- Sc6FeZn5 (Immm), (001) surface, 6.9 Å film: HSE06 hybrid DFT work function 3.84 eV
- A15 Ta3Au (Pm-3n), Pt substituting for Au, 1 in 8: r²SCAN+SOC (remark: doubtful: it includes the strain energy of another functional's geometry) substitution energy -1.50 eV
- Sc₄SnC₂Se (No. 187): HSE06 hybrid DFT density of states within about 0.2 eV of the Fermi level 0.172 states/eV per atom
- CaF2-type NiSi₂, nickel-site zirconium (ZrNi), 1 out of 8: r2SCAN meta-GGA substitution energy 2.99 eV
- Ag₃Al (No. 187), (112̄0) facet, film 4.3 angstroms in thickness: HISS (remark: doubtful: it includes the strain energy of another functional's geometry) surface energy 1.08 J/m2
- Ba₃SrTa₂O₉ (No. 164), tantalum-site nickel (NiTa), 1 out of 4: optPBE-vdW (remark: doubtful: it includes the strain energy of another functional's geometry) substitution energy 9.91 eV
- Sc4Co2Au, (0001) film, about 14 Å thick (on the ordered crystal's own axes), with Zr for the outermost Sc: MS1 calculated band gap 0.00 eV
- Sc₄PdNi₂Ag (No. 166), neutral nickel-site vacancy (VNi), relative to the pure elements, supercell of 32 atoms: HSE06 hybrid DFT (remark: doubtful: it includes the strain energy of another functional's geometry) defect formation energy 1.39 eV